{"compound": "an O vacancy near the interface of HfSiO4 on Si(001)", "system": "7.4 Å into the amorphous HfSiO4 from interface 2, the lower (001) face of Si against HfSiO4, at a site bonded to 1 Hf + 1 Si", "method": "TASK", "remark": "one site in one model; one charge is only metastable; the same calculation in HSE06 missed its lab check", "thermodynamic transition level ε(+1/0) relative to the Si valence band maximum [eV]": -0.15}
{"compound": "a Si vacancy near the interface of nitrided SiO2 on Si(110)", "system": "2.7 Å into the Si from interface 1, at a site bonded to 4 Si", "method": "DFT (r2SCAN)", "remark": "one site in one model; a nearby site is lower; a lower state of another sort isn't counted; the defect moves or rebonds away from this site; includes a wider rearrangement of the stack; its rebonding leaves an atom further out short of a bond; not converged with the cell's size; the same calculation in HSE06 missed its lab check", "thermodynamic transition level ε(+1/0) relative to the Si valence band maximum [eV]": 0.11}
{"compound": "(V_N + 2H) defect near the interface of Si3N4 with the Si(001) substrate", "system": "3.7 Å into the amorphous Si3N4 from interface 1", "method": "hybrid DFT (HSE06)", "remark": "one site in one model; one charge is only metastable; the defect moves or rebonds away from this site; this method missed its lab check", "thermodynamic transition level ε(0/-1) relative to the Si valence band maximum [eV]": -0.12}